First-principles data

crystal & space group & theory & calculated band gap [eV] \\
\hline
NiAgCu2 & I4/mmm & r2SCAN+rVV10 & 0.00 \\